Calculated properties

According to PET-OMAD-S (machine-learned potential), TiAgZnGa (P4mm) has an enthalpy of formation of -0.2 eV/atom.
According to DFT (PBEsol), rhombohedral Ti4Ru (R-3m) has an enthalpy of formation of -0.3 eV/atom.